DFT results

mercury zinc sulfide (HgZn3S4) [P3m1], (11-20) surface, d_slab = 9.6 Å
functional: HISS
EA: 3.73 eV

YHSe2 [P21/m], sheet, 2 layers
functional: DFT (LDA)
EA: 4.45 eV

potassium zinc phosphide (KZnP), slab cut parallel to the (11-20) plane, thickness of about 8 Å, with substitution of the outermost K by Cs
functional: PBEsol+D3(BJ)
EA: 1.79 eV

InGa2As2Sb [Imm2], (100) surface, d_slab = 6.3 Å
functional: hybrid DFT (HSE06)
EA: 4.35 eV